Calculated properties

gaseous Se(SMe)2⁺, doublet, cation of: bis(methanethiolato)selenium by ωB97X-D3(BJ) => selenium–sulfur distance (centre to ligand) 2.133 angstrom, bond angle ∠(S–Se–S) 97 degrees